At the r2SCAN shifted to the HSE06 gap level, Ba10YBi9O30 in P-1 shows an index of refraction at 42° to the b-axis for a wavelength of 589 nm of 2.37, an index of refraction at 589 nm for light polarized 32° from the c-axis of 2.38 and a refractive index at 589 nm for light polarized at 14° to a of 2.82.